Simulation summary

Crystal & Case & Method & Remark & Result \\
\hline
low-density non-crystalline InGaZnO$_4$ (mass density 4.75 g/cm³) & H atom (neighbours Zn at 1.74 Å (which has 3 O); nearest O at 2.33 and 2.54 Å) with the most spin in its sphere at interstitial H (charge 0; as H on metal; nearest metals Zn at 1.7 Å, In at 2.6 Å, In at 2.8 Å, In at 3.0 Å and Ga at 3.2 Å) & r2SCAN meta-GGA & a learned potential made the glass; the structure isn't a minimum in HSE06; this form is never the stable one in HSE06 & s-orbital spin population in the atom's PAW sphere 0.262 electrons \\
gallium zinc oxide (amorphous, 5 Ga per 1 Zn) & H atom (neighbours Ga at 1.71 Å (which has 4 O), Ga at 1.84 Å (3 O); nearest O at 2.47 and 2.60 Å) at an O vacancy holding one H (charge 0; as H on metal; the missing O was bonded to 3 Ga; nearest metals Ga at 1.7 Å, Ga at 1.9 Å, Ga at 2.1 Å, Ga at 3.4 Å and Ga at 3.5 Å) & HSE06 on r²SCAN geometries & a learned potential made the glass; it may ionize in a larger cell; this form is never the stable one in HSE06 & s-orbital spin population in the atom's PAW sphere 0.038 electrons \\
gallium zinc oxide (amorphous, 1 Ga per 1 Zn) & O atom (neighbours Ga at 1.83 Å (which has 3 O), Zn at 1.97 Å (4 O), Ga at 2.11 Å (5 O); 2.0 Å from the defect) at an O vacancy holding one H (charge 0; as H on metal; the missing O was bonded to 2 Ga and 2 Zn; nearest metals Zn at 1.9 Å, Zn at 2.0 Å, Ga at 2.4 Å, Ga at 2.4 Å and Zn at 3.1 Å) & r2SCAN meta-GGA & a learned potential made the glass; this form is never the stable one in HSE06 & s-orbital spin population in the atom's PAW sphere 0.010 electrons; p-orbital spin population in the atom's PAW sphere 0.114 electrons \\
amorphous In-Zn oxide (In:Zn = 1:2) & O atom (neighbours Zn at 1.89 Å (which has 2 O), Zn at 2.00 Å (4 O), Zn at 2.00 Å (4 O), Zn at 2.02 Å (4 O); 3.13 Å from the defect) at an O vacancy (charge +1; the missing O was bonded to 1 In and 3 Zn; nearest metals Zn at 1.9 Å, Zn at 2.5 Å, In at 2.5 Å, Zn at 2.7 Å and Zn at 3.0 Å) & HSE06 on r²SCAN geometries & a learned potential made the glass; this form is never the stable one in HSE06 & s-orbital spin population in the atom's PAW sphere 0.004 electrons; p-orbital spin population in the atom's PAW sphere 0.045 electrons \\
amorphous In-Ga oxide (In:Ga = 1:2) & Ga atom (neighbours O at 1.87, 1.88, 1.90, 1.96 and 2.12 Å; nearest metal Ga at 2.93 Å; 2.51 Å from the defect) at interstitial H (charge 0; as H on metal; nearest metals Ga at 2.1 Å, Ga at 2.5 Å, In at 2.5 Å, Ga at 2.6 Å and Ga at 3.1 Å) & HSE06 on r²SCAN geometries & a learned potential made the glass; this form is never the stable one in HSE06 & s-orbital spin population in the atom's PAW sphere -0.002 electrons; p-orbital spin population in the atom's PAW sphere -0.002 electrons; spin-up minus spin-down d occupation in the atom's PAW sphere 0.001 electrons \\
amorphous oxide with a metal composition of In:Ga:Zn = 1:3:2 & Zn atom (neighbours O at 1.87, 1.91 and 2.07 Å; nearest metal In at 2.93 Å; 2.19 Å from the defect) at an O vacancy (charge +1; the missing O was bonded to 2 In, 1 Ga and 1 Zn; nearest metals In at 2.1 Å, Zn at 2.2 Å, In at 2.4 Å, Ga at 3.0 Å and Zn at 3.1 Å) & r2SCAN meta-GGA & a learned potential made the glass; this form is never the stable one in HSE06 & s-orbital spin population in the atom's PAW sphere 0.039 electrons; p-orbital spin population in the atom's PAW sphere 0.037 electrons; spin-up minus spin-down d occupation in the atom's PAW sphere 0.008 electrons \\
am-Ga$_2$O$_3$ & O atom (neighbours Ga at 1.83 Å (which has 4 O), Ga at 1.84 Å (3 O), Ga at 1.92 Å (5 O); 2.9 Å from the defect) at an O vacancy (charge +1; the missing O was bonded to 3 Ga; nearest metals Ga at 1.7 Å, Ga at 2.1 Å, Ga at 2.4 Å, Ga at 3.2 Å and Ga at 3.4 Å) & r2SCAN meta-GGA & a learned potential made the glass; this form is never the stable one in HSE06 & s-orbital spin population in the atom's PAW sphere 0.009 electrons; p-orbital spin population in the atom's PAW sphere 0.040 electrons \\
gallium zinc oxide (amorphous, 2 Ga per 1 Zn) & Zn atom (neighbours O at 1.93, 1.95 and 2.04 Å; H at 1.92 Å; nearest metal Zn at 2.95 Å; 1.92 Å from the defect) at an O vacancy holding one H (charge 0; as H on metal; the missing O was bonded to 2 Ga and 1 Zn; nearest metals Zn at 1.9 Å, Ga at 2.0 Å, Ga at 2.5 Å, Ga at 2.7 Å and Ga at 3.2 Å) & r2SCAN meta-GGA & a learned potential made the glass; this form is never the stable one in HSE06 & s-orbital spin population in the atom's PAW sphere 0.004 electrons; p-orbital spin population in the atom's PAW sphere 0.005 electrons; spin-up minus spin-down d occupation in the atom's PAW sphere 0.005 electrons \\
indium zinc oxide (amorphous, 1 In per 1 Zn) & O atom (neighbours Zn at 2.14 Å (which has 4 O), In at 2.22 Å (5 O), In at 2.26 Å (6 O), In at 2.28 Å (6 O); 3.08 Å from the defect) at an O vacancy (charge +1; the missing O was bonded to 4 In; nearest metals In at 1.9 Å, In at 2.2 Å, In at 2.7 Å, In at 2.7 Å and Zn at 3.1 Å) & LAK on r²SCAN geometries & a learned potential made the glass; it may ionize in a larger cell; this form is never the stable one in HSE06 & s-orbital spin population in the atom's PAW sphere 0.005 electrons; p-orbital spin population in the atom's PAW sphere 0.050 electrons \\
amorphous oxide with a metal composition of In:Ga:Zn = 1:2:1 & Ga atom (neighbours O at 1.80, 1.85 and 1.86 Å; nearest metal Zn at 2.81 Å; 1.59 Å from the defect) with the most spin in its sphere at an O vacancy holding one H (charge 0; as H on metal; the missing O was bonded to 2 Ga and 1 Zn; nearest metals Ga at 1.6 Å, Zn at 2.1 Å, Ga at 2.3 Å, Ga at 3.1 Å and Zn at 3.1 Å) & r2SCAN meta-GGA & a learned potential made the glass; this form is never the stable one in HSE06 & s-orbital spin population in the atom's PAW sphere 0.076 electrons; p-orbital spin population in the atom's PAW sphere 0.107 electrons; spin-up minus spin-down d occupation in the atom's PAW sphere 0.012 electrons \\
amorphous In-Ga oxide (In:Ga = 1:5) & In atom (neighbours O at 2.13, 2.14, 2.14, 2.14, 2.21 and 2.33 Å; nearest metal Ga at 3.14 Å; 4.87 Å from the defect) at an O vacancy (charge +1; the missing O was bonded to 1 In and 2 Ga; nearest metals Ga at 1.7 Å, In at 1.9 Å, Ga at 2.3 Å, Ga at 3.2 Å and Ga at 3.4 Å) & r2SCAN meta-GGA & a learned potential made the glass; this form is never the stable one in HSE06 & s-orbital spin population in the atom's PAW sphere 0.002 electrons; p-orbital spin population in the atom's PAW sphere 0.001 electrons; spin-up minus spin-down d occupation in the atom's PAW sphere 0.001 electrons \\
amorphous oxide with a metal composition of In:Ga:Zn = 1:1:2 & H atom (neighbours Zn at 1.69 Å (which has 3 O), Zn at 1.75 Å (4 O); nearest O at 2.57 and 2.82 Å) at an O vacancy holding one H (charge 0; as H on metal; the missing O was bonded to 1 In and 2 Zn; nearest metals In at 1.6 Å, Zn at 2.2 Å, Zn at 2.4 Å, Zn at 3.1 Å and Ga at 3.4 Å) & LAK on r²SCAN geometries & a learned potential made the glass; it may ionize in a larger cell; this form is never the stable one in HSE06 & s-orbital spin population in the atom's PAW sphere 0.003 electrons \\
amorphous Ga-Zn oxide (Ga:Zn = 1:5) & Zn atom (neighbours O at 1.90, 1.91, 1.96 and 2.03 Å; nearest metal Zn at 2.81 Å; 4.6 Å from the defect) at an O vacancy (charge +1; the missing O was bonded to 2 Ga and 1 Zn; nearest metals Ga at 1.8 Å, Ga at 2.0 Å, Zn at 2.6 Å, Zn at 3.0 Å and Zn at 3.4 Å) & HSE06 on r²SCAN geometries & a learned potential made the glass; this form is never the stable one in HSE06 & s-orbital spin population in the atom's PAW sphere 0.004 electrons; p-orbital spin population in the atom's PAW sphere 0.006 electrons; spin-up minus spin-down d occupation in the atom's PAW sphere 0.003 electrons \\
amorphous oxide with a metal composition of In:Ga:Zn = 3:1:1 & Zn atom (neighbours O at 1.97, 2.00, 2.10 and 2.18 Å; H at 1.70 Å; nearest metal In at 3.16 Å; 1.7 Å from the defect) at interstitial H (charge 0; as H on metal; nearest metals Zn at 1.7 Å, Zn at 2.0 Å, In at 2.9 Å, In at 3.0 Å and In at 3.2 Å) & LAK on r²SCAN geometries & a learned potential made the glass; the structure isn't a minimum in HSE06; this form is never the stable one in HSE06 & s-orbital spin population in the atom's PAW sphere 0.004 electrons; p-orbital spin population in the atom's PAW sphere 0.020 electrons; spin-up minus spin-down d occupation in the atom's PAW sphere 0.066 electrons \\
amorphous oxide with a metal composition of In:Ga:Zn = 1:3:6 & H atom (neighbours Zn at 1.79 Å (which has 5 O); nearest O at 2.39 and 2.60 Å) with the most spin in its sphere at interstitial H (charge 0; as H on metal; nearest metals Zn at 1.8 Å, Ga at 2.8 Å, Zn at 2.9 Å, Zn at 3.0 Å and Zn at 3.2 Å) & HSE06 on r²SCAN geometries & a learned potential made the glass; the structure isn't a minimum in HSE06; this form is never the stable one in HSE06 & s-orbital spin population in the atom's PAW sphere 0.318 electrons \\